{"formula": "NiAl(110)/Ta-terminated TaN(0001) (ε-TaN type) stack", "xc": "r²SCAN+rVV10", "work of separation [J/m2]": 5.07, "effective work of adhesion min(W_sep, 2γ_metal) [J/m2]": 4.00, "θ_c [deg]": 0, "equilibrium interfacial distance d_0 [Å]": 2.02}
{"formula": "Au on a GaAs(110) substrate", "xc": "DFT (r2SCAN)", "interface energy per unit area [J/m2]": 0.66}